DFT results

clean wurtzite ZnO(101̄0), Zr atom (in C6H18N3Zr; bonded to 3 N, and to 2 O of the surface) of the adsorbed product of the step Zr(NMe2)4 → Zr(NMe2)3* + NMe2*, θ = 0.75 nm⁻² by PBEsol ΔSCF on r2SCAN+rVV10 geometries (remark: its lab check passed, but had no case like this; its calibration, in a metal, may not carry over; the product may have lower forms; less sure for a transition metal in a compound) -> Zr 3d5/2 binding energy (referenced to the vacuum level of the adsorbate-free surface, calibrated to one measured line) 186.21 eV